Calculated properties

According to DFT-r2SCAN, an O atom (bonded to 2 In, 1 Ga and 1 Zn; 3.86 Å from the defect) at interstitial H (charge -1; as a hydroxyl; nearest metals Zn at 2.2 Å, In at 2.6 Å, Ga at 2.6 Å, In at 2.7 Å and In at 2.8 Å) in InGaZnO4 quenched into the amorphous state at 3 K ps⁻¹ (remark: such values missed their lab check; a learned potential made the glass; metals trap two of the electrons, and in HSE06 such forms are almost never as stable as charge +1; includes a lasting rearrangement of the glass) has a quadrupole coupling C_Q of ¹⁷O of -2.70 MHz and a field-gradient asymmetry η of 0.46.